DFT results

V$_4$Mo (0001) in R$\bar{3}$m, 13.0 Å slab | r²SCAN | work function: 3.80 eV
Al$_2$TaNbO$_8$ in C2, neutral Ta-on-Al antisite (Ta$_{Al}$) (site 2 of 2), 24-atom simulation cell | HSE06 | calculated widest gap near the Fermi level: 2.808 eV | calculated gap between filled and empty levels: 0.892 eV | net spin moment of the cell: 2 μB | largest spin moment on one atom: 0.771 μB
La$_3$AgSnSe$_7$ in P6$_3$, As substituting for Se (As$_{Se}$) (site 2 of 3), site fraction 1/14 | r²SCAN | calculated widest gap near the Fermi level: 0.382 eV | calculated gap between filled and empty levels: 0.000 eV
La$_4$Ge$_3$ in I$\bar{4}$3d | HSE06 (remark: doubtful) | density of states within about 0.4 eV of the Fermi level: 0.305 states/eV per atom